DFT results

| formula | space group | system | method | remark | result |
|---|---|---|---|---|---|
| Y2PtSi3 | P6/mmm, No. 191 | gold incorporated on the platinum sublattice, 1 out of 4 | PBEsol | - | density of states within about 0.4 eV of the Fermi energy 0.337 states/eV per atom |
| ZrRu3C | Pm-3m, No. 221 | molybdenum incorporated on the zirconium sublattice, 1 out of 8 | SCAN | - | density of states within about 0.4 eV of the Fermi energy 0.349 states/eV per atom |
| ordered Pt2Ge0.2Si0.8 | P-1, No. 2 | - | PBEsol | - | density of states within about 0.4 eV of the Fermi energy 0.243 states/eV per atom |
| Fe4Co5 | I4/mmm, No. 139 | manganese incorporated on the iron sublattice, 1 out of 12 | PBEsol | - | density of states within about 0.4 eV of the Fermi energy 0.932 states/eV per atom; spin polarization near the Fermi level -53.99 %; net μ_spin per cell 57.6 μB; highest spin magnetic moment among all atomic sites 2.798 μB |
| TiTaIr2 | P4/mmm, No. 123 | neutral titanium vacancy defect, cell size N_atoms = 32 | HSE06 | - | density of states within about 0.4 eV of the Fermi energy 0.386 states/eV per atom |
| Ti3Au4 | I4/mmm | - | HSE06 | - | density of states within about 0.4 eV of the Fermi energy 0.344 states/eV per atom; spin polarization near the Fermi level 3.02 %; highest spin magnetic moment among all atomic sites 0.602 μB |
| CaPt7Sb2P2 | I4/mmm, No. 139 | neutral phosphorus vacancy defect, cell size N_atoms = 24 | PBEsol | doubtful: the average over energy may be far from the value at the Fermi level itself, and can even change the other way | density of states within about 0.4 eV of the Fermi energy 0.375 states/eV per atom |
| La3Pt2Pd2Ge4 | Immm, No. 71 | neutral lanthanum vacancy defect (14-fold site), cell size N_atoms = 33 | r²SCAN+SOC | - | density of states within about 0.4 eV of the Fermi energy 0.588 states/eV per atom |
| Fe4CoPd2Ni | P4/mmm, No. 123 | neutral nickel vacancy defect, cell size N_atoms = 32 | r²SCAN+rVV10 | - | density of states within about 0.4 eV of the Fermi energy 0.732 states/eV per atom; spin polarization near the Fermi level -65.72 %; net μ_spin per cell 60.63 μB; highest spin magnetic moment among all atomic sites 3.170 μB |
| TiPdGe | P31m, No. 157 | ruthenium incorporated on the palladium sublattice, 1 out of 9 | PBEsol | doubtful: the average over energy may be far from the value at the Fermi level itself, and can even change the other way | density of states within about 0.4 eV of the Fermi energy 0.647 states/eV per atom |
| BaMg6Ag4 | P-6m2, No. 187 | calcium incorporated on the magnesium sublattice (11-fold site), 1 out of 18 | HSE06 | - | density of states within about 0.4 eV of the Fermi energy 0.473 states/eV per atom |
| SrSi6 | Cmcm, No. 63 | aluminum incorporated on the silicon sublattice (site 2 of 3), 1 out of 36 | r²SCAN-L | - | density of states within about 0.4 eV of the Fermi energy 0.272 states/eV per atom |
| ZrB2 | P-3m1 | - | LDA | - | density of states within about 0.4 eV of the Fermi energy 0.098 states/eV per atom |
| Ba3Sc2BiO9 | P-3m1 | Ca substituting for Ba (site 2 of 2), 1 in 6 | PBEsol | - | density of states within about 0.4 eV of the Fermi energy 0.620 states/eV per atom |
| LaHfNbN3 | P21/m, No. 11 | - | r2SCAN | - | density of states within about 0.4 eV of the Fermi energy 0.315 states/eV per atom |
| Au4InSn2 | Pbam, No. 55 | magnesium incorporated on the indium sublattice, 1 out of 4 | r2SCAN | doubtful | density of states within about 0.4 eV of the Fermi energy 0.287 states/eV per atom |
| Y3Rh4In7 | P-1, No. 2 | neutral yttrium on the rhodium site (9-fold site), cell size N_atoms = 28 | HSE12 | - | density of states within about 0.4 eV of the Fermi energy 0.363 states/eV per atom |
| MgPd4In3 | I4/mmm, No. 139 | zinc incorporated on the magnesium sublattice, 1 out of 4 | N12 | - | density of states within about 0.4 eV of the Fermi energy 0.347 states/eV per atom |
| LaMnFeSi2 | I-4m2, No. 119 | neutral iron vacancy defect, cell size N_atoms = 25 | r2SCAN | doubtful | density of states within about 0.4 eV of the Fermi energy 0.630 states/eV per atom |
| Y17SbB36 | R-3m, No. 166 | - | PBEsol | - | density of states within about 0.4 eV of the Fermi energy 0.306 states/eV per atom |
| La3Pt2 | R-3 | Lu substituting for La (10-fold site), 1 in 18 | r2SCAN | - | density of states within about 0.4 eV of the Fermi energy 0.907 states/eV per atom |
| Ir2Rh3Co5 | P3m1 | - | r2SCAN | - | density of states within about 0.4 eV of the Fermi energy 1.004 states/eV per atom; spin polarization near the Fermi level -16.98 %; highest spin magnetic moment among all atomic sites 2.215 μB |
| TiSn3S6Te2 | P3m1 | Cl substituting for S (site 3 of 6), 1 in 24 | LDA | doubtful | density of states within about 0.4 eV of the Fermi energy 0.376 states/eV per atom |
| SrNiSn3 | I4mm, No. 107 | zirconium incorporated on the strontium sublattice, 1 out of 5 | r²SCAN+SOC | - | density of states within about 0.4 eV of the Fermi energy 0.383 states/eV per atom |